Q: What does r2SCAN molecular dynamics give for one impact of a neutral 50 eV Ar atom on initially bare Si(100), with buckled dimers (p(2×2)), after adding 13.5 F per nm² (incident at 75° from the normal, on a line that passes 1.42 Å from F 0.9 Å above the top and 1.69 Å from F 0.3 Å above the top, slab at 0 K, depths below the host's highest atom, negative above it) (remark: one trajectory, not a mean)?
A: The nearest-neighbor distance dNN of the projectile at 0.8 fs is 3.31 Å, the nearest-neighbor distance dNN of the projectile at 5 fs is 3.26 Å, the nearest-neighbor distance dNN of the projectile at 9.2 fs is 2.91 Å, the nearest-neighbor distance dNN of the projectile at 13.4 fs is 2.51 Å, the nearest-neighbor distance dNN of the projectile at 17.6 fs is 2.23 Å and the nearest-neighbor distance dNN of the projectile at 21.8 fs is 2.16 Å.

Q: What does r2SCAN molecular dynamics give for one impact of a neutral 25 eV H atom on fluorinated monoclinic HfO2(-111), with 18.3 F per nm² (incident along the normal, aimed at a point 0.1 Å from the highest Hf atom, on a line that passes 0.54 Å from F 1.8 Å above the top and 0.10 Å from Hf at the top, slab at 0 K, depths below the host's highest atom, negative above it) (remark: one trajectory, not a mean)?
A: The nearest-neighbor distance dNN of the projectile at 16.7 fs is 2.94 Å.

Q: What does r2SCAN molecular dynamics give for one impact of a neutral 50 eV Ar atom on adsorbate-free Cu(111) (arriving at 90° to the surface plane, directed at a point 0.1 Å from the highest copper atom, line of approach 0.10 Å from top Cu and 1.36 Å from Cu 2.1 Å down from the top, target at 0 K, depths beneath the host's outermost atom, negative toward the vacuum) (remark: one trajectory, not a mean)?
A: The nearest-neighbor distance dNN of the projectile at 0.8 fs is 3.97 Å, the nearest-neighbor distance dNN of the projectile at 5 fs is 3.32 Å, the nearest-neighbor distance dNN of the projectile at 9.2 fs is 2.67 Å, the nearest-neighbor distance dNN of the projectile at 13.4 fs is 2.03 Å, the nearest-neighbor distance dNN of the projectile at 17.8 fs is 1.41 Å and the nearest-neighbor distance dNN of the projectile at 20.9 fs is 1.23 Å.

Task: estimate the r2SCAN molecular dynamics result for one impact of a neutral 6.8 eV Xe atom on adsorbate-free Pt(111) (target at 0 K, bombarded at 30° to the normal, line of incidence 0.83 and 1.94 Å from two Pt atoms in the top surface plane, depth zero at the highest host atom, negative on the vacuum side) (remark: one trajectory, not a mean).
Answer: nearest-neighbor distance dNN of the projectile at 1.3 fs 4.47 Å, nearest-neighbor distance dNN of the projectile at 24 fs 3.87 Å, nearest-neighbor distance dNN of the projectile at 44.4 fs 3.38 Å, nearest-neighbor distance dNN of the projectile at 65.1 fs 2.83 Å, nearest-neighbor distance dNN of the projectile at 87.2 fs 2.26 Å and nearest-neighbor distance dNN of the projectile at 103.4 fs 2.11 Å

Q: What does r2SCAN molecular dynamics give for one impact of a neutral 5 eV F atom on rearranged form of amorphous SiO2 with F (incident along the normal, aimed at a point 0.1 Å from the highest Si atom, on a line that passes 0.89 Å from F 0.8 Å above the top and 0.10 Å from Si 0.4 Å below the top, slab at 0 K, depths below the host's highest atom, negative above it) (remark: one trajectory, not a mean; a learned potential made the glass)?
A: The nearest-neighbor distance dNN of the projectile at 1.3 fs is 2.85 Å, the nearest-neighbor distance dNN of the projectile at 10.1 fs is 2.26 Å, the nearest-neighbor distance dNN of the projectile at 19 fs is 1.71 Å, the nearest-neighbor distance dNN of the projectile at 24.8 fs is 1.53 Å, the nearest-neighbor distance dNN of the projectile at 32.3 fs is 1.77 Å and the nearest-neighbor distance dNN of the projectile at 47 fs is 1.84 Å.

Task: estimate the r2SCAN molecular dynamics result for one impact of a neutral 5 eV Cl atom on ML MoS2 (incident along the normal, aimed at a point 0.1 Å from the highest Mo atom, on a line that passes 1.77 Å from S at the top and 1.80 Å from S at the top, slab at 0 K, depths below the host's highest atom, negative above it) (remark: one trajectory, not a mean).
Answer: nearest-neighbor distance dNN of the projectile at 97.5 fs 2.47 Å, nearest-neighbor distance dNN of the projectile at 116.5 fs 2.66 Å, nearest-neighbor distance dNN of the projectile at 136 fs 3.19 Å and nearest-neighbor distance dNN of the projectile at 156.6 fs 3.85 Å

Q: What does r2SCAN molecular dynamics give for one impact of a neutral 8 eV He atom on adsorbate-free W(100) (perpendicular impact on a slab at 0 K, lateral offsets of 1.81 and 1.89 Å from two uppermost W atoms, depth positive below the highest host atom and negative above) (remark: one trajectory, not a mean)?
A: The nearest-neighbor distance dNN of the projectile at 26.5 fs is 1.55 Å, the nearest-neighbor distance dNN of the projectile at 33.8 fs is 1.41 Å, the nearest-neighbor distance dNN of the projectile at 45.9 fs is 1.79 Å, the nearest-neighbor distance dNN of the projectile at 55.9 fs is 2.28 Å, the nearest-neighbor distance dNN of the projectile at 60 fs is 2.67 Å and the nearest-neighbor distance dNN of the projectile at 67.7 fs is 3.60 Å.

Q: What does r2SCAN molecular dynamics give for one impact of a neutral 5 eV Ar atom on graphite(0001) surface (target at 0 K, bombarded at 45° to the normal, line of incidence 1.47 and 0.92 Å from two C atoms in the top surface plane, depth zero at the highest host atom, negative on the vacuum side) (remark: one trajectory, not a mean)?
A: The nearest-neighbor distance dNN of the projectile at 1.3 fs is 3.51 Å, the nearest-neighbor distance dNN of the projectile at 15.6 fs is 3.06 Å, the nearest-neighbor distance dNN of the projectile at 28.6 fs is 2.73 Å, the nearest-neighbor distance dNN of the projectile at 44.2 fs is 2.39 Å, the nearest-neighbor distance dNN of the projectile at 49.4 fs is 2.35 Å and the nearest-neighbor distance dNN of the projectile at 62.4 fs is 2.50 Å.